Calculated properties

formula & symmetry & case & functional & remark & solution energy of Mo relative to bulk Mo and bulk Hf [eV] \\
\hline
HfB$_2$ (hafnium boride) & P6/mmm & Mo replacing Hf & PBEsol on r2SCAN geometries & not checked against measurements; may not be converged with the cell's size & 2.40 \\